rev-vdW-DF2//r²SCAN+rVV10 gives the reaction MoOF4 → MoF4* + O* at a full inhibitor layer of aniline (bound by aniline → C6H6N* + ½ H2; 2.6 per nm²) on bare Mo(110) (1.54 nm² cell) (remark: not checked against measurements; an unconfirmed saddle; its electronic state is in doubt; the adsorbed precursor is ionized, so this holds only at about one per cell) an E_TS − E_IS, with the adsorbed state as initial state (IS) of 1.24 eV.

r²SCAN+rVV10 gives the reaction O-H* + MoCl5 → O-MoCl4* + HCl at a full inhibitor layer of bis(dimethylamino)dimethylsilane (bound by SiMe2(NMe2)2 + H* → SiC4H12N* + C2H7N; 0.7 per nm²) on methylated a-SiO2 slab modeling SiOCH, bearing 2.8 Si-CH3 groups and 1.4 OH groups per nm² (1.45 nm² periodic slab model) (remark: not checked against measurements; its electronic state is in doubt; one patch of a glass that a learned potential made; the adsorbed precursor is ionized, so this holds only at about one per cell; the slab may have a lower form) an E_TS − E_IS, with the adsorbed state as initial state (IS) of 2.39 eV.

HSE06-D3(BJ)//r²SCAN+rVV10 gives the reaction O-H* + MoO2Cl2 → O-MoO2Cl* + HCl (first ligand exchange) on Ge(100)-(2×1) with OH-Ge-Ge-H dimers, all oriented the same way along the row (1.28 nm² simulation cell) (remark: r2SCAN+rVV10 missed its lab check on barriers) a surface reaction barrier from the adsorbed reactant, E_act of 0.74 eV, a transition state energy with respect to the isolated reactants of -0.53 eV, a reverse activation barrier measured from the adsorbed final state of 0.23 eV and an effective energy barrier including the desorption step (largest climb from any state to any later state) of 0.77 eV.

rev-vdW-DF2//r²SCAN+rVV10 gives the etch step (*Si)2SiCl2 → the surface without it + SiCl2(g) (SiCl2 leaving; once the site has reacted with 1 Cl2) on Si(100)-(2×1) passivated with one Cl per dimer atom (two per dimer) (in-plane supercell area: 1.18 nm2) (remark: r2SCAN+rVV10 missed its lab check on barriers; includes the strain of a crowded layer) a barrier height of 1.09 eV, a reverse reaction barrier with the products still adsorbed of 0.19 eV and an overall activation barrier including product desorption (maximum energy increase from any state to a subsequent one) of 1.15 eV.

RPBE//r²SCAN+rVV10 predicts that the reaction N-H* + Ir(acac)3 → N-Ir(acac)2* + Hacac (first ligand exchange) on β-Si3N4(0001) surface with 6.0 NH2/nm² and 6.0 NH/nm² (1.50 nm² simulation cell) (remark: r2SCAN+rVV10 missed its lab check on barriers) has a surface reaction barrier from the adsorbed reactant, E_act of 2.20 eV, a reverse barrier height with respect to an intermediate of 0.65 eV and an effective energy barrier including the desorption step (largest climb from any state to any later state) of 3.03 eV.

ωB97M-V//r²SCAN+rVV10 predicts that the reaction GeH4(g) + H* → GeH3* + H2(g) (exchange with a surface group; the molecule's H atom bonds to the surface group's H atom, and the rest of the molecule stays on the surface) at a surface N adatom on H-covered GaN(0001)-2×2 with N adatoms (1.05 nm² cell) (remark: not checked against measurements) has a surface reaction barrier from the adsorbed reactant, E_act of 1.95 eV, a transition state energy with respect to the isolated reactants of 1.60 eV, a reverse barrier height with respect to an intermediate of 2.80 eV and an effective energy barrier including the desorption step (largest climb from any state to any later state) of 1.95 eV.

ωB97M-V//r²SCAN+rVV10 predicts that the reaction MoCl5 → MoCl4* + Cl* (dissociative adsorption) on clean monoclinic HfO2(-111) (1.31 nm² simulation cell) (remark: r2SCAN+rVV10 missed its lab check on barriers) has a surface reaction barrier from the adsorbed reactant, E_act of 0.30 eV, a transition state energy with respect to the isolated reactants of -3.54 eV and a reverse barrier of 0.57 eV.

HSE06-D3(BJ)//r²SCAN+rVV10 predicts that the etch step CF3I(g) → CF3 (on 1 O and 1 Ti) + I (on 1 Ti) (CF3I breaking its C-I bond) on tetragonal SrTiO3(001) (clean, TiO2-terminated) (in-plane supercell area: 1.21 nm2) (remark: not checked against measurements) has a forward activation barrier starting from the adsorbed reactant of 2.25 eV, a TS energy relative to separated reactants of 1.59 eV, a reverse barrier of 4.41 eV and an effective barrier, defined as the largest rise from any state to a later state of 2.25 eV.